* Cs₂RbAsF₆ in Fm3̄m, cubic, +1.6% uniaxial strain along [110]: WC lowest zone-center optical phonon frequency (negative if imaginary) -63.91 1/cm
* La₂CaAl in P4mm, tetragonal: PBEsol lowest zone-center optical phonon frequency (negative if imaginary) 66.83 1/cm